{"formula": "Nb2AsSe", "sg": "P-6m2", "case": "spin-orbit: if heavy", "xc": "phonons alone in r2SCAN, at 300 K", "r2SCAN electron-phonon resistivity at 300 K, SOC-corrected where applicable [μΩ cm]": 18.08, "electron λ_mfp (300 K, r2SCAN, any SOC correction applied) [nm]": 7.2}
{"formula": "Sc2PS", "sg": "R-3m", "case": "spin-orbit: if heavy", "xc": "phonons alone in r2SCAN, at 300 K", "r2SCAN electron-phonon resistivity at 300 K, SOC-corrected where applicable [μΩ cm]": 14.86, "electron λ_mfp (300 K, r2SCAN, any SOC correction applied) [nm]": 9.5}
{"formula": "calcium hafnium boride CaHf3B8", "sg": "No. 191", "case": "spin-orbit: if heavy", "xc": "the Boltzmann equation for a metal (on r2SCAN's electron-phonon coupling, with PBEsol's spin-orbit correction)", "r2SCAN electron-phonon resistivity at 300 K, SOC-corrected where applicable [μΩ cm]": 12.50, "phonon-limited resistivity at 300 K along the most conductive direction (r2SCAN, with any spin-orbit correction) [μΩ cm]": 10.30, "ρ_max/ρ_min over directions (r2SCAN, SOC-corrected where applicable)": 2.11, "electron λ_mfp (300 K, r2SCAN, any SOC correction applied) [nm]": 19.0, "τ_Drude (300 K, r2SCAN, SOC-corrected where applicable) [fs]": 24.5, "ρ(300 K) for 8 nm × 8 nm wire (r2SCAN, SOC-corrected where applicable) [μΩ cm]": 27.5}
{"formula": "ThRh2Zn intermetallic", "sg": "No. 123", "case": "spin-orbit: if heavy", "xc": "the Boltzmann equation for a metal (on r2SCAN's electron-phonon coupling, with PBEsol's spin-orbit correction)", "r2SCAN electron-phonon resistivity at 300 K, SOC-corrected where applicable [μΩ cm]": 29.89, "phonon-limited resistivity at 300 K along the most conductive direction (r2SCAN, with any spin-orbit correction) [μΩ cm]": 24.45, "ρ_max/ρ_min over directions (r2SCAN, SOC-corrected where applicable)": 1.38, "electron λ_mfp (300 K, r2SCAN, any SOC correction applied) [nm]": 13.1, "τ_Drude (300 K, r2SCAN, SOC-corrected where applicable) [fs]": 16.1, "ρ(300 K) for 8 nm × 8 nm wire (r2SCAN, SOC-corrected where applicable) [μΩ cm]": 47.1}